Crystal	Space group	Functional	Bulk modulus [GPa]
ClH2HoO2	P21/m, no. 11	r²SCAN+rVV10	61